Simulation summary

- Ga3PAs2 [Cm], Cm order: GW (G₀W₀@PBE) calculated bandgap energy 1.67 eV
- orthorhombic Sn2CO6 [C222, orthorhombic]: HSE06@PBE calculated bandgap energy 3.32 eV